Computed values

Pt(111) on MoO2(010) (tugarinovite structure)
functional: r²SCAN+rVV10
spacing: 1.91 Å

Si (001) contacted by BeCu
functional: r²SCAN with HSE06 band edges
remark: this method failed its lab check
electron barrier: 0.39 eV
hole barrier: 0.73 eV